| Crystal | Space group | Functional | Transverse speed of sound in a polycrystal [km/s] | Elastic Debye temperature [K] |
|---|---|---|---|---|
| scandium orthovanadate (ScVO4) | Cmcm | PBEsol | 3.689 | 520.3 |